With GGA-PBEsol, we obtain for tungsten silicide (I4/mmm) (C11b phase, sheared on the (110) plane in the [1-11] direction with the other stresses relaxed, hydrostatic pressure fixed at 8 GPa, stress and strain measured from the hydrostatically loaded state) (remark: not checked against measurements) an ideal shear strength (ISS) taken as the first peak in true stress of 31.5 GPa and an engineering shear strain at peak shear stress of 24.5 %.

Calculations on the reaction O(surface) + 2 HCl(g) → 2 Cl(surface) + H2O(g) on siloxane-bridged (0001) surface of α-quartz SiO2, initially bare, after substitution of 2 Cl for each of 0.7 O atoms per nm² (1.44 nm^2 surface supercell) with RPA@PBEsol//r2SCAN+rVV10 (remark: not checked against measurements) yield a mean energy change of the reaction on going from zero to this coverage of 0.44 eV.

With PBE0-D3(BJ), we obtain for gaseous TaF5(OMe2) a molecular dipole of 5.11 D, a HOMO eigenvalue of -9.54 eV, a calculated E_LUMO − E_HOMO of 7.92 eV, a zero-point vibrational correction of 246.2 kJ mol⁻¹, a S⦵(298 K) of 463 J/(mol K) and a harmonic frequency of the strongest IR band of 641 1/cm.

Calculations on boron in an interstitial position (B_{i}) in monoclinic hafnium(IV) oxide (charge +1, C1 symmetry, local vibrational mode: the highest of 2) with r2SCAN meta-GGA yield a KE(defect B)/KE(mode) of 0.66, a fraction of the mode's kinetic energy on one O atom 1.41 Å from the defect B atom of 0.25 and a fraction of the mode's kinetic energy on one O atom 1.43 Å from the defect B atom of 0.08.